r²SCAN-L predicts that Ba₄Sr₄SiGe₃ (P4̄3m, No. 215) (remark: doubtful: the gap is so narrow that the bands may be inverted) has a CBM effective mass of 1.07 m0.

r²SCAN predicts that Ti6O (C2/m) has a cell length a of 5.102 Å, a b lattice parameter of 8.837 Å and a cell parameter along the c axis of 4.729 Å.

GGA-PBEsol gives the Sc₆PtCu₅(010) surface (Cmmm, No. 65) (6.8 Å film) a workfunction of 3.5 eV.

HISS predicts that C_N (site 5 of 7) in Hf₃Zr₃TiN₇ (I4mm, No. 107) (14.3% C) has a near-Fermi-level density of states (DOS, window half-width ≈ 0.4 eV) of 0.264 states/eV per atom.

r²SCAN predicts that neutral V_Mn in CrMnRuSb (F4̄3m, No. 216) (32-atom cell) has a mean outward NN displacement Δr around the defect of -0.038 Å and a maximum change in position of a host atom of 0.178 Å.

PBEsol+DMFT predicts that the NaMnSi₂O₆ pyroxene(110) surface (12.6 Å film) has a largest local d moment surviving at long times in the paramagnet of 3.910 μ_B and a largest instantaneous d-shell moment m_inst of 3.981 μ_B.

r²SCAN predicts that Ba₂Ca₂Sn₂As₃P (Cm, No. 8) (remark: doubtful) has a CBM effective mass of 0.59 m0.

HSE predicts that potassium manganese trichloride (P2₁/m, No. 11) (remark: not the ground state) has a computed largest E_g near the Fermi energy of 4.910 eV, a computed ε(lowest unoccupied) − ε(highest occupied) of 4.910 eV and a maximum local spin moment of 4.494 μ_B. When KMnCl3 (orthorhombic, Pnma) is measured, the ordered moment is 3.78 μB (for Mn, 1.4 K).